Simulation summary

When TS2, aqueous hydrolysis of Si-N by water in the cluster SiF3-N(SiH3)2 (silicon nitride model) (2 further explicit waters, in pure water, associative path; at this point: Si-O forms) is calculated with B3LYP-D4/C-PCM, the Si–N distance to the leaving group is 1.730 Å, the magnitude of the imaginary wavenumber is 68 1/cm, the Si···O distance for the bond being formed is 2.941 Å and the ∠(incoming group···central atom–leaving group) is 176 deg.
When TS2 of aqueous HF/H3PO4 etching of the Si-N bond in Si(NHSiH3)2(NH2)-NH2, a silicon nitride cluster (3 further explicit waters, etchant at 1 mol/L, its parts already together, associative path; at this point: Si-N breaks) is calculated with B3LYP-D4/C-PCM, the Si–N distance to the leaving group is 3.168 Å and the magnitude of the imaginary wavenumber is 66 1/cm.
We ran B3LYP-D4/C-PCM on the second intermediate in the aqueous cleavage of the Si-N bond of SiF-NH at a corner of the cage Si4(NH)6, whose other corners bear H (a cluster model of silicon nitride) by F⁻ (3 further explicit waters, etchant at 1 mol/L, associative path; at this point: adduct) and found that its Si–N distance to the leaving group is 1.745 Å.
When the fifth intermediate in the aqueous cleavage of the Si-N bond of Si(NH2)2(OH)-N(SiH3)2 (a cluster model of silicon nitride) by HF with HCl (3 further explicit waters, etchant at 1 mol/L, its parts already together, associative path; at this point: adduct) is calculated with B3LYP-D4/C-PCM, the Si–N distance to the leaving group is 2.002 Å, the Si-F bond length (entering group) is 1.710 Å and the ∠(new bond, bond to LG) is 88 deg.
We ran B3LYP-D4/C-PCM on transition state no. 3 for the H3PO4-aided aqueous hydrolysis of the Si-N bond in the SiBN cluster model SiF3-NHBH2 (3 further explicit waters, etchant at 1 mol/L, associative path; at this point: H transfer) and found that its Si–N distance to the leaving group is 1.826 Å and its magnitude of the imaginary wavenumber is 778 1/cm.
We ran B3LYP-D4/C-PCM on the second intermediate in the aqueous cleavage of the Si-N bond of SiF2-NH in the ring SiF2NH(SiH2NH)2 (a cluster model of silicon nitride) by water (helped by H3PO4) (3 further explicit waters, etchant at 1 mol/L, associative path; at this point: adduct) and found that its Si–N distance to the leaving group is 1.726 Å, its Si-O bond length (entering group) is 1.802 Å and its ∠(new bond, bond to LG) is 88 deg.
We ran B3LYP-D4/C-PCM on the fourth transition state in the aqueous cleavage of the Si-N bond of Si(OSiH3)(NH2)2-NHSiH3 (a cluster model of silicon oxynitride) by HF2⁻ with NH4⁺ (3 further explicit waters, etchant at 1 mol/L, its parts already together, associative path; at this point: 2 H transfers) and found that its Si–N distance to the leaving group is 1.964 Å and its magnitude of the imaginary wavenumber is 1006 1/cm.
When the fifth transition state in the aqueous cleavage of the Si-N bond of Si(NH2)(OH)2-NHSiH3 (a cluster model of silicon nitride) by water (helped by NH3) (3 further explicit waters, etchant at 1 mol/L, associative path; at this point: Si-N breaks) is calculated with B3LYP-D4/C-PCM, the Si–N distance to the leaving group is 2.346 Å and the magnitude of the imaginary wavenumber is 145 1/cm.
We ran ωB97X-D3(BJ) on the reaction of SiH(CH3)(NH2)2 with NH3 to form SiH(NH2)3 and CH4 in the gas phase and found that its Si-N distance (new bond, first product) is 1.72 Å, its MBO(Si–N) for the new bond in the first product is 1.16, its partial atomic charge (Hirshfeld) on Si in product 1 is 0.42 e, its new H–C bond length in the second product is 1.10 Å and its H–C Mayer bond order in the second product (new bond) is 1.00.